Computed values

## Li2CaOsO6 (P21/c)
DFT-r2SCAN results
energy above hull (E_hull): 44 meV per atom
cohesive energy Ec: 4.88 eV/atom
crystallographic density Dx: 5.12 g/cc
ΔHf (incl. SOC): -1.841 eV/atom

## TiTa8W2 (C2/m)
DFT-r2SCAN results
⟨q_Bader⟩(Ti): 1.07 e
⟨q_Bader⟩(Ta): 0.10 e
⟨q_Bader⟩(W): -0.95 e

## C6H10 (P-1)
r2SCAN+rVV10 results
conduction-band effective mass: 3.40 mₑ

## Pd4SbTe (Cmc2_1)
DFT-r2SCAN results
N(EF) with SOC: 0.36 per eV per atom

## Ca2AlO3F (P4/nmm)
DFT-r2SCAN results
ratio of bulk to shear moduli (K/G): 1.87
longitudinal sound velocity vL: 8.06 km/s
transverse sound velocity: 4.51 km/s
mean sound speed: 5.02 km/s
Debye temperature (ΘD): 659 K
minimum phonon thermal conductivity: 1.9 W m⁻¹ K⁻¹

## Zr2SeS3 (Pmn2_1)
r2SCAN+rVV10 results
in-plane effective electron mass m*e,∥: 0.61 mₑ
electron effective mass mn* (density of states): 2.7 mₑ
conduction-band effective DOS at room temperature: 1.1e+20 cm^-3
energy separation to the next conduction band: 0.00 eV
valence-band hole effective mass: 0.71 mₑ
hole effective mass parallel to the layers: 0.89 mₑ

## RhIr2Te6 (C2/m)
DFT-r2SCAN results
N(EF) with SOC: 0.22 per eV per atom

## La3Zn2Si2 (C2/m)
DFT-r2SCAN results
5d-projected local density of states at the Fermi level per eV per lanthanum atom: 0.90
4f-projected local density of states at the Fermi level per eV per lanthanum atom: 0.10
3d-projected local density of states at the Fermi level per eV per zinc atom: 0.012
3p-projected local density of states at the Fermi level per eV per silicon atom: 0.24

## Mo4Rh3Ir2 (C2/m)
DFT-r2SCAN results
C_abs/V of a small sphere in water (400–700 nm): 7.3 μm²/μm³
C_abs/V of a small sphere in water (700–1350 nm): 2.5 μm²/μm³

## Pd4AlGe (Pmc2_1)
DFT-r2SCAN results
L* value: 81
a*: 0.00
CIE b*: 7
C* (CIELAB color): 7

## CaV3(P2O7)2 (P21/c)
r2SCAN+U results
calculated smallest direct gap: 3.07 eV

## Cs3LiU2S6 (C2/m)
r2SCAN+rVV10 results
distance between the nearest uranium and sulfur atoms: 2.71 Å
distance between the nearest lithium and sulfur atoms: 2.83 Å
distance between the nearest cesium and sulfur atoms: 3.41 Å

## BaHI2 (C2/m)
r2SCAN+rVV10 results
cell volume per atom: 39 Å^3/atom

## ScCo6Ge4Si2 (P6/mmm)
DFT-r2SCAN results
formation energy per atom: -0.3 eV/atom

## Y6Ir2In (Immm)
DFT-r2SCAN results
ε2 at 3 eV excluding the intraband (Drude) term: 10
ε2 at 5 eV excluding the intraband (Drude) term: 7.1

## Pt3GaB (R32)
DFT-r2SCAN results
hyperbolic bandwidth: 0.00 eV
mean imaginary part of the interband dielectric function from 800 to 2500 nm: 54